Calculated properties

With binary-encounter-Bethe (BEB) theory on G0W0 levels//ωB97X-D3(BJ), we obtain for gaseous FeCl2(CO) (name: carbonyldichloroiron) (remark: not checked against measurements) an electron-impact TICS at 10 eV of 0.00282 Å², an electron-impact TICS at 12 eV of 0.266 Å², an electron-impact TICS at 15 eV of 1.86 Å², an electron-impact TICS at 20 eV of 4.50 Å², an electron-impact TICS at 30 eV of 8.45 Å² and an electron-impact TICS at 50 eV of 11.9 Å². Calculations on gaseous Mo(CO)3 (name: tricarbonylmolybdenum) with binary-encounter-Bethe (BEB) theory on G0W0 levels//ωB97X-D3(BJ) (remark: not checked against measurements) yield an electron-impact TICS at 10 eV of 0.928 Å², an electron-impact TICS at 12 eV of 1.88 Å², an electron-impact TICS at 15 eV of 3.19 Å², an electron-impact TICS at 20 eV of 6.45 Å², an electron-impact TICS at 30 eV of 11.0 Å² and an electron-impact TICS at 50 eV of 14.9 Å². Calculations on gaseous Ti(SiH3)Cl3 (name: trichloro(silyl)titanium) with binary-encounter-Bethe (BEB) theory on G0W0 levels//ωB97X-D3(BJ) (remark: not checked against measurements) yield an electron-impact TICS at 10 eV of 0.0172 Å², an electron-impact TICS at 12 eV of 0.251 Å², an electron-impact TICS at 15 eV of 2.65 Å², an electron-impact TICS at 20 eV of 7.31 Å², an electron-impact TICS at 30 eV of 13.3 Å² and an electron-impact TICS at 50 eV of 17.5 Å². Calculations on gaseous Ni(PF3)3 (name: tris(trifluorophosphine)nickel) with binary-encounter-Bethe (BEB) theory on Hartree-Fock orbitals with an ωB97M-V threshold (remark: not checked against measurements; its ionization threshold is unsure) yield an electron-impact TICS at 10 eV of 0.0597 Å², an electron-impact TICS at 12 eV of 0.287 Å² and an electron-impact TICS at 15 eV of 0.785 Å².